DFT results

When MoCl5 adsorbed on a full inhibitor layer of acetylacetone (enol) (bound by Hacac + OH* → C5H7O2* + H2O; 3.6 per nm²), less one molecule per cell, on a-Al2O3 with a surface OH coverage of 7.2 per nm² (1.11 nm² slab cell, gas phase at 10 Pa) is calculated with transition-state theory on r2SCAN+rVV10 (remark: not checked against measurements; a better pose may have been missed; one patch of a glass that a learned potential made; the adsorbed precursor has a lower state, perhaps behind a barrier; the slab has a lower form; with estimated vibrations), the log10 of the equilibrium fractional coverage by the intact molecule, ignoring reactions (400 °C) is -7.9. When a vacuum-separated Hf0.5Zr0.5O2 (110) slab containing 6 cation planes and constructed from the tetragonal structure (space group P42/nmc) (indexed on a 3.6 × 3.6 × 5.2 Å cell, Hf and Zr in alternate planes, at +3% biaxial strain, bare, held to its symmetry) is calculated with r2SCAN+rVV10 (remark: not checked against measurements; keeps its phase only while its symmetry is held), the mean cation Bader charge in cation layer 1 (counted from the surface, mean of both faces) is 2.61 e, the mean cation Bader charge in cation layer 2 (counted from the surface, mean of both faces) is 2.67 e and the mean cation Bader charge in cation layer 3 (counted from the surface, mean of both faces) is 2.67 e. When Ta_W in free-standing monolayer 2H-WSe2 under 2% biaxial tensile strain is calculated with dielectric-dependent range-separated hybrid r2SCAN (remark: such values missed their lab check), the transition level above valence band (0/-1) is 0.83 eV, the transition level below conduction band (0/-1) is 1.46 eV and the transition level relative to the vacuum level (0/-1) is -5.01 eV. We ran LAK on r2SCAN geometries on an O atom (bonded to 2 In and 1 Ga; 2.53 Å from the defect) at interstitial H (charge -1; as H on metal; nearest metals Zn at 1.6 Å, In at 1.8 Å, Zn at 3.0 Å, Ga at 3.2 Å and In at 3.3 Å) in a-InGaZnO4 (cooling rate 270 K/ps) (remark: such values missed their lab check; a learned potential made the glass; usually not the lowest form at this charge; includes a lasting rearrangement of the glass) and found that its quadrupole coupling C_Q of ¹⁷O is 5.74 MHz. When the gas-phase oxidative addition MoCp(CO)(NO) + Si2H6 → Mo(SiH3)2Cp(CO)(NO) is calculated with PBE0-D3(BJ)//ωB97X-D3(BJ) (ωB97X-V for some structures) (remark: the same calculation in ωB97M-V missed its lab check on transition metals' reaction enthalpies), the reaction enthalpy at 298 K is -186.5 kJ/mol. When an unsupported 6-cation-layer (001) slab cleaved from ferroelectric o-HfO2 (Pca21) (P ∥ c, 1×2 supercell of area 52 Å², 2 OH⁻/H⁺ adsorbate pairs on the +/− polar faces, 2 La on Hf sites plus 1 V_O, dopants in the first cation layer at the + face) is calculated with one-shot HSE06 on r2SCAN+rVV10 orbitals and geometries (remark: not checked against measurements), the solution energy (taking up hexagonal La2O3 and giving off monoclinic HfO2) is -0.816 eV per La. When Gd-doped wurtzite GaN with Gd on 16.7% of cation sites (cell relaxed to zero stress, single Ga40Gd8N48 SQS, all units switched together via the layered hexagonal phase) is calculated with PBEsol (remark: the same calculation in r2SCAN+rVV10 missed its lab check; real films switch at far lower fields), the intrinsic coercive field from the path's steepest slope (forward) is 29.4 MV/cm and the intrinsic coercive field from the path's steepest slope (backward) is 29.1 MV/cm. When an isolated system of one neutral neon atom and one neutral bismuth atom (CM-frame energies, classical scattering off the repulsive wall of the lowest electronic state found) is calculated with scalar-relativistic r2SCAN (remark: not checked against measurements), the momentum-transfer cross section (at 100 eV) is 3.81 Å², the momentum-transfer cross section (at 300 eV) is 2.32 Å², the momentum-transfer cross section (at 1000 eV) is 1.17 Å² and the momentum-transfer cross section (at 3000 eV) is 0.578 Å². When the transition state for the gas-phase ligand-exchange reaction TiBr4 + Al(CH3)3 → Ti(CH3)Br3 + Al(CH3)2Br (step 2 of 2 along the singlet reaction coordinate) is calculated with ωB97X-D3(BJ), the Al-Br distance (bond that the reaction forms) is 2.34 Å and the Al-Br Mayer bond order (bond that the reaction forms) is 0.81. We ran HSE06 on an O vacancy adjacent to an O vacancy in HfSiO4 (hafnium silicate) in #141 (charge -3, spin 1/2, about C1 symmetry, nucleus: Si with 4 O at 1.59 to 1.64 Å, 3.21 Å from the atom with the most spin) (remark: the isotropic part lacks core polarization) and found that its isotropic ²⁹Si hyperfine coupling a is -21.0 MHz and its axial ²⁹Si hyperfine coupling b (A∥ = a + 2b) is -1.28 MHz. We ran PBE0-D3(BJ)//ωB97X-D3(BJ) on dissociative electron attachment to gas-phase VO(OH)3 yielding V(OH)3⁻ + O (remark: not checked against measurements) and found that its thermochemical threshold energy at 0 K is 4.94 eV. We ran ωB97M-V//ωB97X-D3(BJ) on the product complex of the gas-phase ligand exchange Pt(CH3)3Cp + AlH3 → PtH(CH3)3 + AlH2Cp (singlet) (remark: not checked against measurements) and found that its enthalpy at 298 K relative to the separated reactants is -134.9 kJ/mol. When the gas-phase ion-pair formation e⁻ + Ta(tBu)Cl4 → Ta(tBu)Cl3⁺ (rearranged) + Cl⁻ + e⁻ is calculated with ωB97M-V//ωB97X-D3(BJ) (remark: not checked against measurements), the thermochemical threshold energy at 0 K is 6.58 eV. We ran binary-encounter-Bethe (BEB) theory on Hartree-Fock orbitals with an ωB97M-V threshold on gaseous SiCl4(PMe3) (name: tetrachloro(trimethylphosphine)silicon) (remark: not checked against measurements) and found that its peak total electron-impact ionization cross section is 26.5 Å² and its electron energy at the peak of the ionization cross section is 71 eV. We ran RPBE//rev-vdW-DF2 on surface-bound CH3OH on silicon-terminated tetragonal MoSi2(112) (remark: the same calculation in rev-vdW-DF2 missed its lab check) and found that its adsorption energy (negative if bound) is -0.20 eV and its formation energy (against CH4(g), H2O(g) and H2(g)) is 1.09 eV. When (dimethylamino)trimethylsilane adsorbed on bare (110) face of molybdenum (cell footprint 1.12 nm²) is calculated with transition-state theory on rev-vdW-DF2//r2SCAN+rVV10 (remark: this method missed its lab check on desorption), the Arrhenius activation energy of molecular desorption (250 °C) is 1.06 eV, the log10 of the rate constant of molecular desorption in s⁻¹ (150 °C) is 5.9, the log10 of the rate constant of molecular desorption in s⁻¹ (250 °C) is 8.4, the log10 of the rate constant of molecular desorption in s⁻¹ (350 °C) is 10.0 and the log10 of the rate constant of molecular desorption in s⁻¹ (450 °C) is 11.1. We ran transition-state theory on optB88-vdW//r2SCAN+rVV10 on the reaction MoO2Cl2 → MoO2Cl* + Cl* on Ru(0001) slab carrying a complete H adlayer in the fcc hollows (1.01 nm² slab cell, gas phase at 10 Pa) (remark: r2SCAN+rVV10 missed its lab check on sticking probabilities; a lower path may exist; another reaction may be faster; the product can fall back, so it assumes a further step that takes 1 s) and found that its log10 of the net rate per site in s⁻¹, ignoring competing reactions (150 °C) is -12.5, its log10 of the net rate per site in s⁻¹, ignoring competing reactions (250 °C) is -12.6, its log10 of the net rate per site in s⁻¹, ignoring competing reactions (350 °C) is -12.7 and its log10 of the net rate per site in s⁻¹, ignoring competing reactions (450 °C) is -12.7. We ran PBEsol on r2SCAN geometries on an extra Ge atom in amorphous SiO2 (charge 0, mean over cells' lowest sites) (remark: not checked against measurements; a learned potential made the glass) and found that its solution energy (against bulk Ge) is 2.56 eV and its solution energy (against a free Ge atom) is -1.59 eV. We ran rev-vdW-DF2//r2SCAN+rVV10 on the reaction MoOCl4 → MoOCl3* + Cl* at a full inhibitor layer of butanethiol (bound by BuSH → C4H9* + S* + ½ H2; 2.7 per nm²), less one molecule per cell, on bare (110) face of tungsten (cell footprint 1.48 nm²) (remark: not checked against measurements) and found that its transition-state energy (relative to the separated reactants) is -4.43 eV and its activation barrier (from the adsorbed state) is 0.18 eV. We ran B2GP-PLYP-D3(BJ)//ωB97X-D3(BJ) on the gas-phase EI fragmentation pathway ReOF4 + e⁻ → ReF4 + O⁺ + 2e⁻ (remark: not checked against measurements) and found that its thermochemical threshold energy at 0 K is 20.16 eV. We ran HSE06 ΔSCF on r2SCAN geometries on B replacing Si adjacent to a N vacancy in β-silicon nitride (charge +2, on the N site with 3 Si at 1.73 Å, atom: B with 3 N at 1.47 to 1.50 Å, part of the defect) (remark: such values missed their lab check, which had only other elements) and found that its core-level B 1s binding-energy shift (relative to B on Si's site at charge -1) is 1.38 eV. When Li interstitial in a-Zr2Al2O7 (charge q = 0, average of all cells) is calculated with r²SCAN (remark: a learned potential made the glass; charge or spin leaves the guest in some cells), the Bader charge of Li (at the start of migration) is 0.90 e, the net spin moment (at the start of migration) is 1 μB, the distance from Li to its nearest atom (at the start of migration) is 1.92 Å and the strain energy of the glass (at the start of migration) is 1.91 eV. We ran r2SCAN on HSE06 geometries on interstitial Mo in monoclinic HfO2 in P21/c (charge +2, spin 1, about Ci symmetry, nucleus: Hf with 7 O at 2.05 to 2.30 Å and 1 Mo at 2.56 Å, 2.56 Å from the atom with the most spin, mean of 2 alike) (remark: the ground state is unsure) and found that its net spin on the atom (in its Voronoi cell) is -0.017 electrons. We ran ωB97M-V//ωB97X-D3(BJ) on the gas-phase dissociation SiCl2(NEt2)⁺ → SiCl2⁺ + NEt2 (remark: not checked against measurements) and found that its dissociation energy at 0 K is 5.30 eV.